Calculated properties

1. (110)-oriented Cs<sub>2</sub>TaBr<sub>6</sub> surface in Fm-3m, 3.8 Å film: SOGGA DOS within ~0.2 eV of E<sub>F</sub> 1.607 states/eV per atom
2. (100)-oriented VRh<sub>4</sub>Pt<sub>4</sub> surface in I4/mmm, 8.1 Å film: r2SCAN meta-GGA DOS within ~0.2 eV of E<sub>F</sub> 1.101 states/eV per atom
3. alpha″-Fe<sub>8</sub>N: HISS magnetic moment 2.49 μB/atom; vs experimental value: saturation moment per atom 2.09 μB (α'')
4. (001)-oriented scheelite-type BaMoO<sub>4</sub> surface in I4<sub>1</sub>/a, 12.6 Å film: r2SCAN meta-GGA electron affinity 2.75 eV
5. (11-20)-oriented V<sub>2</sub>GaC surface in R3m, 4.3 Å film: DFT (PBEsol) DOS within ~0.2 eV of E<sub>F</sub> 0.409 states/eV per atom
6. Be<sub>2</sub>ZnSe<sub>3</sub> in Cc, point defect Sb<sub>Se</sub> (site 1 of 3), 1 in 18: HSE12 calculated max. energy gap near E<sub>F</sub> 2.046 eV, calculated HOMO-LUMO gap 0.998 eV, net magnetic moment of the simulation cell (spin only) 1 μ_B, maximum spin magnetic moment on a single atom 0.410 μ_B
7. PtNiAl3 in P3m1: DFT-LDA volume per atom 14.4 Å³ per atom
8. monoclinic Sr<sub>2</sub>SiO<sub>4</sub>, point defect Ir<sub>Si</sub>, 1 in 4: r2SCAN meta-GGA (remark: doubtful: the result may have an error that comes from the set-up or the analysis) maximum spin magnetic moment on a single atom 1.308 μ_B
9. (010)-oriented TlHClBr surface in Cm, 10.0 Å film: DFT (PBEsol) electron affinity 2.47 eV
10. (11-20)-oriented YCuS<sub>2</sub> surface in P3m1, 7.7 Å film: r2SCAN meta-GGA calculated band gap E<sub>g</sub> 1.89 eV
11. Rh2O3(II)-type Al<sub>2</sub>O<sub>3</sub>, point defect Er<sub>Al</sub>, 1 in 16: HSE06 hybrid DFT calculated HOMO-LUMO gap 6.872 eV, net magnetic moment of the simulation cell (spin only) 3 μ_B, maximum spin magnetic moment on a single atom 2.949 μ_B
12. Sr<sub>2</sub>Cu<sub>4</sub>AlGe<sub>3</sub> in C222, point defect Li<sub>Cu</sub> (site 3 of 3), 1 in 12: r2SCAN meta-GGA substitution energy 0.25 eV